When Ta4Nb4HfTiC10 [#10] is calculated with DFT (LDA) (remark: doubtful: it includes the strain energy of another functional's geometry), the energy relative to the composition-weighted average of Ta2Nb2TiC5 and Ta2Nb2HfC5 in their R-3m forms is 3.866 meV per atom.